## Y4ON (space group P21/m)
revTPSS results
formation energy per atom: -1.6 eV atom⁻¹

## Zr3Ti2NiSb3 (space group P63/mcm)
DFT (r2SCAN) results
formation energy per atom: -0.7 eV atom⁻¹

## GdLu₇Mo₁₂O₄₈ (space group P1)
DFT (r2SCAN) results
formation energy per atom: -2.7 eV atom⁻¹

## CNbSnTa (space group P3̄m1)
DFT (r2SCAN) results
formation energy per atom: -0.4 eV atom⁻¹